Computed values

Compound; Case; Theory; Remark; CBM effective mass [m₀]
ordered SnSe₀.₅Te₀.₅; two-dimensional crystal, +1% in-plane biaxial strain; GLLB-SC; doubtful: the k-points may have missed a band edge, or a crossing of bands; 0.12